A (110)-oriented surface of Co1 Mo1 Ti1 V1 (P4mm, no. 99) (film thickness 4.3 Å) was studied in DFT (LDA) (remark: doubtful: it includes the strain energy of another functional's geometry), where its E$_{surf}$ equals 2.6 J/m^2. Within HISS, a (100)-oriented surface of Al3 Ge2 Sc2 (C2/m, no. 12) (film thickness 4.8 Å) is found to have a calculated band gap of 0.0 eV. Within MS1, rhodium substituting for zirconium (RhZr) in AlB2-type ZrB$_{2}$ (P6/mmm, no. 191) (substitution level 1/8) is found to have a substitution energy of 4.1 eV. Within vdW-DF2, magnesium substituting for silver (MgAg) in Ag2 La5 Sb1 (I4/mcm, no. 140) (substitution level 1/8) is found to have a DOS near E$_{F}$ (about ±0.4 eV) of 1.403 states/eV per atom. Chromium substituting for titanium (CrTi) in Ge1 Pd1 Ti1 (P31m, no. 157) (substitution level 1/9) was studied in DFT-r2SCAN, where its DOS near E$_{F}$ (about ±0.4 eV) equals 0.606 states/eV per atom, its degree of spin polarisation around E$_{F}$ equals 5.22 %, its net magnetic moment of the simulation cell (spin only) equals 1.923 μ_B and its highest spin magnetic moment among all atomic sites equals 3.603 μ_B. Within PBEsol+DMFT, Fe11Si5 (Pm-3m) is found to have a largest screened d-shell local moment in the paramagnetic phase of 2.375 μ_B and a largest instantaneous d-shell moment m$_{inst}$ of 2.631 μ_B. Within DFT-r2SCAN, a neutral Bi vacancy in La3Sn4Bi (I4/mcm) (32-atom cell) is found to have a DOS near E$_{F}$ (about ±0.4 eV) of 0.559 states/eV per atom. Within DFT-PBEsol, Ge3 Ni2 Rh1 Sc3 (Amm2, no. 38) is found to have a DOS near E$_{F}$ (about ±0.4 eV) of 0.528 states/eV per atom.